DFT results

BLYP gives a Ge-for-Al substitution in AlIn2 (C2/c, monoclinic) (sublattice concentration 1/8) (remark: doubtful: it includes the strain energy of another functional's geometry) a substitution energy of 0.35 eV.